crystal, space group, case, functional, remark, result
a single Ir adatom on Ir(111) with Co in a quarter of its top layer, -, -, transition-state theory on PBEsol, not checked against measurements; the added element's arrangement is assumed, per-path rate constant for hopping in the lowest-barrier direction at 25 °C 7100 s⁻¹; per-path rate constant for hopping in the lowest-barrier direction at 100 °C 370000 s⁻¹; per-path rate constant for hopping in the lowest-barrier direction at 250 °C 3.4e+07 s⁻¹; per-path rate constant for hopping in the lowest-barrier direction at 400 °C 4.1e+08 s⁻¹
clean Si(001)-2×1 with a single Sn atom immediately beneath the site, -, "reaction GeH4(g) → GeH3* + H* (dissociative adsorption) at the two atoms of one dimer (bare Si and bare Si), 2.36 nm² cell", rev-vdW-DF2//r²SCAN+rVV10, not checked against measurements, adsorption energy before reaction (negative if bound) -0.36 eV; E(product) − E(separated reactants) -2.14 eV
intermediate in the aqueous cleavage of the Si-H bond of Si(OSiH3)2(SiH3)-H (a cluster model of silicon's native oxide) by water, -, "3 further explicit waters, in pure water, associative path; at this point: adduct", ωB97M-V/SMD//B3LYP-D4, -, Wiberg bond index of the Si–H bond to the leaving group 0.81; q_IAO(central Si) 1.23 e; charge of the departing H atom in the intrinsic atomic orbital basis -0.23 e
the gas-phase reaction GeCl4(PMe3) → GeCl4 + PMe3, -, -, ωB97M-V//PBE0-D3(BJ), not checked against measurements, BDE_298 31.0 kJ/mol; reaction Gibbs free energy at 298 K and 1 bar -16 kJ/mol; reaction Gibbs free energy at 500 K and 1 bar -50 kJ/mol; reaction Gibbs free energy at 700 K and 1 bar -84 kJ/mol
C interstitial at the asymmetric Σ27 (1 -4 1)/(-11 -4 5) grain boundary in bcc Mo (θ = 35.4°), -, "site ranked 57 of 67 from the most stable by a learned potential, 0.79 solute atoms per nm²", RPBE, not checked against measurements, energy of segregation from the most favorable bulk Mo site (negative for exothermic segregation) -0.35 eV
"Si(GeH3)F2-H + CH3CO3H reaction in water (Si-H bond oxidation, SiGe cluster model)", -, "3 further explicit waters, etchant at 1 mol/L, multistep oxidation", ωB97M-V/SMD//B3LYP-D4, this method missed its lab check, ΔE‡_elec(gas) contribution to ΔG‡ (25 °C) 75.8 kJ/mol; implicit-solvent correction to the activation free energy at 25 °C -55.8 kJ/mol; ZPE correction to the activation free energy at 25 °C 1.0 kJ/mol; ΔH_therm contribution to ΔG‡(25 °C) -0.6 kJ/mol; entropy correction (-TΔS) to the Gibbs activation energy at 25 °C 55.2 kJ/mol
c-elemental silicon, -, "In substitutional neighboring an interstitial Li atom, charge 0, atom: In with 4 Si at 2.46 to 2.57 Å and 1 Li at 2.50 Å, part of the defect", PBEsol ΔSCF on r²SCAN geometries, "such values missed their lab check, which had only other elements; one k-point can split like atoms by about 0.3 eV", In 3d core-level binding energy shift relative to substitutional In on the Si site in charge state -1 0.53 eV
Ge-substituted perovskite SrTiO3 (1 Ge on Ti sites per 8 formula units), -, "stress-free, space group R3, pseudocubic axes a ≤ b ≤ c", PBEsol, "the same calculation in r2SCAN+rVV10 missed its lab check; functionals disagree on whether it's polar; the cell is polar, so this may be a frozen ferroelectric's response; its symmetry isn't settled; omits the quantum motion that keeps real SrTiO3 non-polar", soft-mode wavenumber along a 19 1/cm; soft-mode frequency along the b axis 19 1/cm; soft-mode frequency along the c axis 19 1/cm; soft-mode fraction of the ionic dielectric constant along a 0.14; fraction of the b-axis ionic permittivity due to the soft mode 0.14; ratio of the soft-mode dielectric strength to the ionic permittivity along c 0.14
non-crystalline In–Ga–Zn oxide with [In]:[Ga]:[Zn] = 1:2:1, -, "Zn atom (bonded to 5 O; 3.47 Å from the defect) at an O vacancy holding two H (charge +2; as one H on metal and a hydroxyl; the missing O was bonded to 1 In, 2 Ga and 1 Zn; nearest metals Zn at 1.8 Å, In at 2.0 Å, Ga at 2.4 Å, Ga at 2.8 Å and Ga at 3.2 Å)", r²SCAN, "such values missed their lab check; a learned potential made the glass; includes a lasting rearrangement of the glass; the sign means little, as η is near 1", ⁶⁷Zn NQCC (C_Q) -16.1 MHz; electric field gradient asymmetry parameter 0.97
gas-phase reaction HfI4 + cyclo[OSiH2OSiH2OSiH2] → Hf(OSiH2OSiH2OSiH2I)I3, -, second reactant: a molecular model of a siloxane ring of three Si; surface modeled: silica, r²SCAN-D4//ωB97X-D3(BJ), not checked against measurements, enthalpy of the singlet transition state relative to the separated reactants at 298 K 63.8 kJ/mol
single oxygen atom adsorbed on a suspended WSi2N4 monolayer, -, -, rev-vdW-DF2, an unsure charge correction; such values missed their lab check, (−/2−) CTL above the VBM 1.43 eV; (−/2−) CTL below the CBM 0.65 eV; ε(-1/-2) vs. vacuum -3.92 eV
wurtzite AlN:Si with 18.8% cation-site substitution and 6.25% of cation sites vacant for charge compensation, -, "stress-free, one quasi-random Al36Si9N48 cell", r²SCAN+rVV10, the same calculation in HSE06 missed its lab check, calculated energy gap (counting any defect levels) 3.83 eV
gas-phase reaction ZnEt2(thf) → ZnEt2 + THF, -, thf: tetrahydrofuran, PBE0-D3(BJ), not checked against measurements, BDE_298 27.9 kJ/mol; reaction entropy at 298 K and 1 bar 166 J/(mol K)
reaction Rh(OH)3(g) + e⁻ → Rh(OH)2⁻(g) + OH(g), -, -, CCSD(T)//ωB97X-D3(BJ), not checked against measurements; some of this molecule's thresholds have a large triples correction, thermochemical threshold Eth(0 K) 0.77 eV
Cu (copper), Fm-3m, "pair of hydrogen and oxygen interstitials, 108-site supercell", RPBE on rescaled r²SCAN geometries, not checked against measurements, binding energy Eb in the most energetically favorable arrangement identified (positive values indicate attraction) 0.038 eV
first transition state in the aqueous cleavage of the Si-O bond of Si(OSiH3)2(CH3)-OSiH3 (a cluster model of a low-k organosilicate) by water (helped by NH3), -, "3 further explicit waters, etchant at 1 mol/L, associative path; at this point: Si-O forms and H transfer", ωB97M-V/SMD//B3LYP-D4, -, Wiberg bond index of the Si–O bond to the leaving group 0.68; q_IAO(central Si) 1.75 e; charge of the departing O atom in the intrinsic atomic orbital basis -1.01 e; Wiberg bond order of the Si–O bond being formed 0.41